First-principles data

According to r2SCAN+rVV10 and r2SCAN, MgCdSeS (space group P3m1) (remark: signs depend on the cell's orientation) has an e<sub>15</sub> component of the piezoelectric stress tensor of -0.19 C/m², an e<sub>22</sub> component of the piezoelectric stress tensor of 0.01 C/m², an e<sub>31</sub> component of the piezoelectric stress tensor of -0.21 C/m² and an e<sub>33</sub> component of the piezoelectric stress tensor of 0.48 C/m². At the r2SCAN+rVV10 and r2SCAN level, Ag<sub>2</sub>SiSe<sub>3</sub> (space group No. 9) (remark: signs depend on the cell's orientation) shows an e<sub>11</sub> component of the piezoelectric stress tensor of 0.01 C/m², an e<sub>12</sub> component of the piezoelectric stress tensor of 0.19 C/m², an e<sub>13</sub> component of the piezoelectric stress tensor of 0.18 C/m², an e<sub>15</sub> component of the piezoelectric stress tensor of -0.06 C/m², an e<sub>24</sub> component of the piezoelectric stress tensor of -0.14 C/m² and an e<sub>26</sub> component of the piezoelectric stress tensor of 0.05 C/m². At the r2SCAN+U and HSE06 level, MgFe<sub>2</sub>PdO<sub>6</sub> (space group No. 146) (remark: signs depend on the cell's orientation) shows an e<sub>11</sub> component of the piezoelectric stress tensor of -0.21 C/m², an e<sub>14</sub> component of the piezoelectric stress tensor of -0.03 C/m², an e<sub>15</sub> component of the piezoelectric stress tensor of 0.00 C/m², an e<sub>22</sub> component of the piezoelectric stress tensor of 0.02 C/m², an e<sub>31</sub> component of the piezoelectric stress tensor of -0.27 C/m² and an e<sub>33</sub> component of the piezoelectric stress tensor of 0.29 C/m². According to r2SCAN+rVV10 and r2SCAN, Ag<sub>2</sub>AsPS<sub>4</sub> (space group No. 1) (remark: signs depend on the cell's orientation) has an e<sub>31</sub> component of the piezoelectric stress tensor of -0.03 C/m², an e<sub>32</sub> component of the piezoelectric stress tensor of -0.03 C/m², an e<sub>33</sub> component of the piezoelectric stress tensor of -0.07 C/m², an e<sub>34</sub> component of the piezoelectric stress tensor of -0.09 C/m², an e<sub>35</sub> component of the piezoelectric stress tensor of -0.09 C/m² and an e<sub>36</sub> component of the piezoelectric stress tensor of 0.01 C/m². At the r²SCAN level, AgBi<sub>4</sub>F<sub>13</sub> (space group No. 82) (remark: signs depend on the cell's orientation) shows an e<sub>14</sub> component of the piezoelectric stress tensor of 0.55 C/m², an e<sub>15</sub> component of the piezoelectric stress tensor of 0.54 C/m², an e<sub>31</sub> component of the piezoelectric stress tensor of 0.22 C/m² and an e<sub>36</sub> component of the piezoelectric stress tensor of 0.51 C/m². At the r²SCAN level, ZrNbO4F (space group P2221) (remark: signs depend on the cell's orientation) shows an e<sub>14</sub> component of the piezoelectric stress tensor of -0.07 C/m², an e<sub>25</sub> component of the piezoelectric stress tensor of 0.03 C/m² and an e<sub>36</sub> component of the piezoelectric stress tensor of -0.08 C/m². According to r²SCAN, NbO(PO<sub>4</sub>) (space group No. 33) (remark: signs depend on the cell's orientation) has an e<sub>15</sub> component of the piezoelectric stress tensor of 0.00 C/m², an e<sub>24</sub> component of the piezoelectric stress tensor of -0.05 C/m², an e<sub>31</sub> component of the piezoelectric stress tensor of 0.29 C/m², an e<sub>32</sub> component of the piezoelectric stress tensor of 0.41 C/m² and an e<sub>33</sub> component of the piezoelectric stress tensor of -0.16 C/m². At the r²SCAN level, CuBS<sub>2</sub> (space group No. 4) (remark: signs depend on the cell's orientation) shows an e<sub>14</sub> component of the piezoelectric stress tensor of 0.20 C/m², an e<sub>16</sub> component of the piezoelectric stress tensor of -0.11 C/m², an e<sub>21</sub> component of the piezoelectric stress tensor of 0.10 C/m², an e<sub>22</sub> component of the piezoelectric stress tensor of -0.29 C/m², an e<sub>23</sub> component of the piezoelectric stress tensor of -0.75 C/m² and an e<sub>25</sub> component of the piezoelectric stress tensor of 0.34 C/m². At the r²SCAN level, Sr<sub>3</sub>CaSn<sub>4</sub>O<sub>12</sub> (space group No. 6) (remark: signs depend on the cell's orientation) shows an e<sub>31</sub> component of the piezoelectric stress tensor of 0.05 C/m², an e<sub>32</sub> component of the piezoelectric stress tensor of -0.07 C/m², an e<sub>33</sub> component of the piezoelectric stress tensor of 0.06 C/m² and an e<sub>35</sub> component of the piezoelectric stress tensor of -0.02 C/m². According to r²SCAN, Cd<sub>2</sub>GeSiP<sub>4</sub> (space group No. 82) (remark: signs depend on the cell's orientation) has an e<sub>14</sub> component of the piezoelectric stress tensor of 0.16 C/m², an e<sub>15</sub> component of the piezoelectric stress tensor of 0.03 C/m², an e<sub>31</sub> component of the piezoelectric stress tensor of -0.01 C/m² and an e<sub>36</sub> component of the piezoelectric stress tensor of -0.03 C/m². At the r2SCAN+rVV10 and r2SCAN level, In<sub>2</sub>S<sub>5</sub> (space group No. 9) (remark: signs depend on the cell's orientation) shows an e<sub>11</sub> component of the piezoelectric stress tensor of 0.03 C/m², an e<sub>12</sub> component of the piezoelectric stress tensor of -0.29 C/m², an e<sub>13</sub> component of the piezoelectric stress tensor of 0.00 C/m², an e<sub>15</sub> component of the piezoelectric stress tensor of 0.00 C/m², an e<sub>24</sub> component of the piezoelectric stress tensor of 0.00 C/m² and an e<sub>26</sub> component of the piezoelectric stress tensor of -0.22 C/m². At the r2SCAN+U and HSE06 level, CoTiV<sub>4</sub>O<sub>12</sub> (space group No. 5) (remark: signs depend on the cell's orientation) shows an e<sub>34</sub> component of the piezoelectric stress tensor of 0.17 C/m² and an e<sub>36</sub> component of the piezoelectric stress tensor of 0.17 C/m².